Calculated properties

Task: estimate the DFT-r2SCAN result for In₂ZnCu₈ in Immm.
Answer: permittivity at 633 nm (ε1) -15 and permittivity at 633 nm (ε2) 6.2

Q: What does DFT-r2SCAN give for Sn₅Ru₂Sc₄ in P2/m?
A: The formation energy is -0.53 eV per atom.

Q: What does DFT-r2SCAN give for Fe₃MnP₂ in Pm?
A: The mean Bader basin volume (Mn) is 9.7 Å³, the mean Bader basin volume (Fe) is 10.0 Å³ and the mean Bader basin volume (P) is 14.2 Å³.

Task: estimate the DFT-r2SCAN result for B2 ZnPd in Pm3̄m.
Answer: mean Bader basin volume (Pd) 16.7 Å³ and mean Bader basin volume (Zn) 11.2 Å³

Q: What does r2SCAN+rVV10 give for SnNiBa in C2/m?
A: The nearest neighbours (Ni–Sn) is 2.58 Å and the nearest neighbours (Ba–Ni) is 3.08 Å.

Task: estimate the r2SCAN+rVV10 result for Cs2AgCaBr5 in Cmc21.
Answer: hole mass (along a) 1.3 m_e and hole mass (along c) 2.6 m_e

Task: estimate the DFT-r2SCAN result for Zn₃CeRb₂F₁₂ in R3̄m.
Answer: energy above hull 69 meV/atom, cohesive energy 4.18 eV/atom and density 4.44 g/cm³

Task: estimate the DFT-r2SCAN result for B2 CoTi in Pm3̄m.
Answer: absorption of a small sphere in water (400 to 700 nm) 7.3 μm²/μm³ and absorption of a small sphere in water (700 to 1350 nm) 6.2 μm²/μm³